Calculated properties

1. monoclinic Zr2VS4Te2 (Cm): rev-vdW-DF2 V/N 24 Å³/atom